Computed values

At the DFT (r2SCAN) level, a 2D sheet of WNbS4 (biaxial in-plane strain ε = +1.6%) shows an average nearest-neighbor distance of 2.433 angstrom, a geometric thickness (center to center of the outermost atoms) of 3.084 angstrom, a minimum distance from W to its nearest neighbors of 2.420 angstrom and a longest W–neighbour distance in the first coordination sphere of 2.437 angstrom.

At the DFT (PBEsol) level, rutile SnO2 (+2% strain along the [100] axis, no transverse cell relaxation) shows an average nearest-neighbor distance of 2.080 angstrom, a minimum distance from O to its nearest neighbors of 2.080 angstrom and a longest O–neighbour distance in the first coordination sphere of 2.090 angstrom.

At the DFT (r2SCAN) level, SnSi5 [P3m1] ([0001]–[11-20] shear strain: +1.2%) shows an average nearest-neighbor distance of 2.385 angstrom, a minimum distance from Sn to its nearest neighbors of 2.505 angstrom and a longest Sn–neighbour distance in the first coordination sphere of 2.596 angstrom.

According to DFT (PBE), Pb4PtRh [Cmme] (+2% strain along the [100] axis, no transverse cell relaxation) has an average nearest-neighbor distance of 2.971 angstrom, a minimum distance from Pt to its nearest neighbors of 3.005 angstrom and a longest Pt–neighbour distance in the first coordination sphere of 3.064 angstrom.